Simulation summary

Task: estimate the r2SCAN meta-GGA result for Ba2Sr2Se3Te in Pmmm.
Answer: reciprocal of the direction-averaged inverse hole effective mass 0.477 m₀, GH 23.79 GPa, isotropic Young's modulus in the Voigt–Reuss–Hill (VRH) scheme 59.19 GPa, ΔE_mix vs. Pmmm Ba4Se3Te and Pmmm Sr4Se3Te 34.65 meV per atom, Poisson's ratio (Hill) 0.244 and isotropic aggregate VP 3.861 km/s